Relaxed structures from a DFT study of atomic Cl adsorbed on Co/Si-terminated CoSi(100) precovered with 3.2 Me-amd per nm²

They can include metastable forms and reference structures, such as a clean host or a free molecule. Learned potentials proposed many of the starting structures, and made any amorphous part.

A slab (C20Co64H45N10Si64), relaxed in rev-vdW-DF2 with the first 64 atoms held:
203
Lattice="12.4992 0 0 0 12.4992 0 0 0 25" pbc="T T F"
Co 0 2.219 6
Co 6.25 2.219 6
Co 3.125 5.344 6
Co 9.374 5.344 6
Co 0 8.469 6
Co 6.25 8.469 6
Co 3.125 11.594 6
Co 9.374 11.594 6
Si 0.983 0 6.055
Si 7.232 0 6.055
Si 4.107 3.125 6.055
Si 10.357 3.125 6.055
Si 0.983 6.25 6.055
Si 7.232 6.25 6.055
Si 4.107 9.374 6.055
Si 10.357 9.374 6.055
Si 4.687 0.58 6.874
Si 10.937 0.58 6.874
Co 2.468 1.562 6.929
Co 8.718 1.562 6.929
Si 1.562 3.704 6.874
Si 7.812 3.704 6.874
Co 5.593 4.687 6.929
Co 11.842 4.687 6.929
Si 4.687 6.829 6.874
Si 10.937 6.829 6.874
Co 2.468 7.812 6.929
Co 8.718 7.812 6.929
Si 1.562 9.954 6.874
Si 7.812 9.954 6.874
Co 5.593 10.937 6.929
Co 11.842 10.937 6.929
Co 4.687 2.468 8.21
Co 10.937 2.468 8.21
Co 1.562 5.593 8.21
Co 7.812 5.593 8.21
Co 4.687 8.718 8.21
Co 10.937 8.718 8.21
Co 1.562 11.842 8.21
Co 7.812 11.842 8.21
Si 0.58 1.562 8.264
Si 6.829 1.562 8.264
Si 3.704 4.687 8.264
Si 9.954 4.687 8.264
Si 0.58 7.812 8.264
Si 6.829 7.812 8.264
Si 3.704 10.937 8.264
Si 9.954 10.937 8.264
Co 5.344 0 9.139
Co 11.594 0 9.139
Si 3.125 0.983 9.084
Si 9.374 0.983 9.084
Co 2.219 3.125 9.139
Co 8.469 3.125 9.139
Si 0 4.107 9.084
Si 6.25 4.107 9.084
Co 5.344 6.25 9.139
Co 11.594 6.25 9.139
Si 3.125 7.232 9.084
Si 9.374 7.232 9.084
Co 2.219 9.374 9.139
Co 8.469 9.374 9.139
Si 0 10.357 9.084
Si 6.25 10.357 9.084
Co 0.013 2.224 10.421
Co 6.262 2.206 10.418
Co 3.133 5.348 10.418
Co 9.395 5.34 10.419
Co 0.021 8.473 10.426
Co 6.266 8.481 10.42
Co 3.142 11.603 10.428
Co 9.388 11.608 10.429
Si 4.101 3.094 10.489
Si 10.359 3.115 10.499
Si 0.979 6.241 10.487
Si 7.238 6.24 10.467
Si 4.112 9.387 10.486
Si 10.367 9.378 10.491
Si 0.987 12.49 10.505
Si 7.23 12.496 10.508
Si 4.699 0.535 11.348
Si 10.939 0.56 11.302
Si 1.572 3.684 11.32
Si 7.826 3.685 11.309
Co 5.601 4.643 11.272
Si 4.713 6.815 11.273
Si 10.967 6.815 11.322
Co 2.474 7.799 11.317
Co 8.733 7.783 11.273
Si 1.59 9.928 11.339
Si 7.819 9.943 11.294
Co 11.873 10.892 11.333
Co 2.48 1.536 11.358
Co 8.722 1.545 11.363
Co 11.85 4.662 11.352
Co 5.606 10.908 11.359
Co 4.728 2.438 12.602
Co 10.966 2.446 12.601
Co 1.568 5.593 12.596
Co 7.849 5.625 12.575
Co 4.735 8.708 12.581
Co 11.008 8.751 12.6
Co 1.617 11.823 12.607
Co 7.855 11.819 12.612
Si 6.849 1.502 12.821
Si 0.618 1.571 12.833
Si 9.966 4.639 12.782
Si 3.727 4.654 12.768
Si 0.578 7.767 12.818
Si 6.855 7.818 12.82
Si 3.719 10.884 12.859
Si 9.987 10.961 12.858
Si 6.302 4.056 13.4
Co 5.35 6.174 13.377
Si 3.239 7.087 13.381
Si 9.447 7.206 13.385
Co 8.519 9.313 13.352
Co 11.62 12.452 13.357
Co 2.274 3.074 13.464
Co 8.452 3.071 13.494
Co 11.557 6.143 13.53
Co 2.27 9.17 13.548
Co 5.383 12.357 13.525
Si 3.166 0.927 13.65
Si 0.069 4.022 13.62
Si 0.173 10.308 13.62
Si 6.363 10.25 13.619
Si 9.445 0.938 13.657
H 0.204 1.788 15.395
N 2.562 3.224 15.383
N 8.612 3.195 15.425
N 12.135 3.799 15.416
H 2.076 5.254 15.444
H 8.387 5.271 15.364
N 2.779 0.938 15.478
N 9.063 0.928 15.498
H 5.193 1.89 15.479
N 11.531 6.024 15.471
H 6.49 8.029 15.503
N 2.147 9.07 15.48
N 0.104 10.13 15.461
N 6.118 10.087 15.457
H 2.699 11.369 15.512
H 11.088 11.517 15.466
N 5.617 12.341 15.451
H 11.241 8.08 15.617
H 4.109 8.399 15.637
H 8.884 11.351 15.603
C 2.663 4.526 16.024
H 3.712 4.885 16.021
C 5.644 1.132 16.131
C 2.72 2.136 16.111
C 8.841 2.111 16.138
C 12.198 2.497 16.064
C 8.321 4.457 16.097
C 11.733 4.884 16.113
C 1.091 9.505 16.14
C 5.881 11.238 16.135
C 11.124 7.191 16.245
C 6.556 8.896 16.178
C 11.574 10.837 16.187
C 2.631 12.203 16.221
H 6.682 1.449 16.298
H 11.191 2.096 16.25
C 3.22 8.472 16.267
C 8.9 12.216 16.284
H 7.287 4.462 16.495
H 10.055 7.13 16.539
H 7.609 8.977 16.51
H 2.96 7.452 16.613
H 10.796 10.163 16.594
H 1.643 12.155 16.712
H 7.944 12.236 16.819
H 9.015 4.681 16.921
H 0.255 2.526 17.012
H 11.979 11.456 17.007
H 3.41 12.056 16.99
H 9.693 12.076 17.036
H 5.118 1.135 17.096
H 2.296 4.527 17.064
H 5.927 8.685 17.057
H 11.728 7.321 17.157
H 3.472 9.082 17.154
C 2.864 2.215 17.615
C 11.582 4.781 17.613
C 0.989 9.355 17.639
C 5.922 11.179 17.646
C 8.85 2.107 17.65
H 3.749 2.816 17.879
H 11.261 3.78 17.919
H 9.707 1.534 18.037
H 7.941 1.628 18.049
H 10.859 5.508 18
H 1.349 8.365 17.952
H 12.458 9.471 17.991
H 5.085 10.563 18.016
H 6.846 10.703 18.004
H 2.971 1.227 18.072
H 1.996 2.707 18.08
H 8.892 3.119 18.063
H 0.051 4.982 18.105
H 5.845 12.167 18.108
H 1.61 10.106 18.156
